Computed values

According to PET-OMat-S+D3(BJ) (machine-learned potential), Ba2UCu2S5 (C2/m) has an enthalpy of formation of -1.49 eV per atom.

According to WC+SOC, MgPtNiIn (F-43m) (8 GPa) has a DOS within ~0.2 eV of EF of 0.486 states/eV per atom and a mean magnitude of the group velocity on the Fermi surface of 6.763 10⁵ m/s.

At the DFT-PBEsol level, NaNdTa2O6 (Fm-3m) shows a density of 8.219 g/cm^3, a mean nearest-neighbor separation of 2.156 Å, a lattice constant a of 7.964 Å and a ⟨d⟩ from the Nd site to its 12 NNs of 2.816 Å.

At the PBEsol+DMFT level, B2 TiRu (-1.5% [111] uniaxial strain, lateral dimensions fixed) shows a max. long-lived d moment (PM state) of 0.067 μB, a largest instantaneous d-shell magnetic moment of 1.557 μB and a quasiparticle mass enhancement of 1.115.

At the DFT-r2SCAN level, RbLaV2O6 (Fm-3m) shows a density of 6.109 g/cm^3, a mean nearest-neighbor separation of 2.088 Å, a lattice constant a of 7.714 Å and a ⟨d⟩ from the La site to its 12 NNs of 2.727 Å.

According to SCAN+rVV10, rhombohedral KNbO3 (R3m) ((11-20)-plane biaxial strain: -3%) (remark: doubtful) has a hole effective mass mh* harmonically averaged over directions of 1.472 m₀.

According to BEEF-vdW, In2CN2O2 (P63/mmc) has a bulk modulus B of 121 GPa.

At the r²SCAN+D3(BJ) level, C2H6Cl5SeTa (Cmc21) ((001)-plane biaxial strain: -2%) (remark: doubtful) shows an electron effective mass of 4.54 m₀.

According to GAM, Ir5Ni (P4/mmm) has an atomic volume of 13.8 Å^3/atom.

According to RS-DDH, C6H14N4O4S2 (P-1) has a calculated direct band gap of 5.375 eV.

According to HSE12, Ag8In3Sn (R3m) has an atomic volume of 20.4 Å^3/atom.

According to DFT-r2SCAN, Ni2AgCu6Sn3 (Imm2) (at 10 GPa) has a longest Ag–neighbour distance in the first coordination sphere of 2.735 Å and a volumetric change of -6.148 %.